DFT results

- ZnCa2BaSe4 [Cmcm]: PBEsol bulk modulus K 47 GPa
- AlPd7Ge2 [I4/mmm]: PET-MAD-S 1.6 (machine-learned potential) bulk modulus K 152 GPa
- Cu6NiCo3 [C2]: EAM (force field) bulk modulus K 131 GPa
- Ni3CoFe [Cmcm]: MACE-MPA-0 (machine-learned potential) bulk modulus K 203 GPa
- PdRh2Ru [R-3m]: MACE-MPA-0 (machine-learned potential) bulk modulus K 251 GPa
- Fe6MnGe6 [P6/mmm]: MACE-MPA-0 (machine-learned potential) bulk modulus K 123 GPa
- GdNi2Pd2In [Imm2]: SevenNet-0 (machine-learned potential) bulk modulus K 122 GPa
- Ga3Al3S6Te2Se [Cm]: PET-OMat-S (machine-learned potential) bulk modulus K 30 GPa
- Nb6Al2MgC3 [Cm]: PBEsol (remark: doubtful: it relaxed to a cell whose proportions differ from the given one's by over 8%) bulk modulus K 166 GPa
- ordered Hg0.25Zn0.75Se0.75Te0.25 [Pm]: PBEsol bulk modulus K 56 GPa
- Ca2Bi2TeSe3Br2 [Cm]: PET-OMat-S+D3(BJ) (machine-learned potential) bulk modulus K 28 GPa
- MoCrP4 [Cm]: PET-OMat-S (machine-learned potential) bulk modulus K 158 GPa